First-principles data

formula, symmetry, method, result
monoclinic PuTlRb2Cl6, P21/c, r²SCAN+U, Rb 4p electron count per atom (filled states) 6.0; band center ε_4p − E_VBM of occupied Rb states -10.17 eV; Tl 6s electron count per atom (filled states) 1.9; band center ε_6s − E_VBM of occupied Tl states -3.91 eV; Tl 6p electron count per atom (filled states) 0.7; Pu 6d electron count per atom (filled states) 1.8
rhombohedral CuBa2Si, R3m, r²SCAN+rVV10, Ba 5p electron count per atom (filled states) 6.0; occupied Ba 5p band center relative to the Fermi level -14.13 eV; Cu 3d electron count per atom (filled states) 9.8; occupied Cu 3d band center relative to the Fermi level -3.14 eV; Si 3p electron count per atom (filled states) 4.1; occupied Si 3p band center relative to the Fermi level -1.89 eV